Calculated properties

When wurtzite boron nitride is calculated with r2SCAN-L, the calculated maximum gap around the Fermi energy is 5.535 eV and the calculated E_LUMO − E_HOMO is 5.535 eV. As measured, BN (h-BN, P63/mmc) has a band gap of 6.1 eV.
When zinc gallate [Imma, orthorhombic] is calculated with r2SCAN+rVV10, the calculated maximum gap around the Fermi energy is 2.095 eV and the calculated E_LUMO − E_HOMO is 2.095 eV.